Computed values

[PBEsol] Ba2ScAuO4 [P4/mmm]: ΔEf = -2.62 eV atom⁻¹
[HSE06] LaCo2NiC [P4/mmm]: mean density of states in a window of roughly ±0.4 eV centred on EF = 0.277 states/eV per atom, max. Γ phonon freq. (computed cell) = 647.8 cm⁻¹
[HSE06] CsCl-type MnPd, -1.2% isotropic strain within the (001) plane (remark: not the ground state; doubtful): strain energy Es = -7.846 meV atom⁻¹
[PET-OMAD-S (machine-learned potential)] MgAl2Se4 [No. 121], +1.5% isotropic strain within the (001) plane: strain energy Es = 2.645 meV atom⁻¹, ⟨σ∥⟩ (tension positive) = 1.126 GPa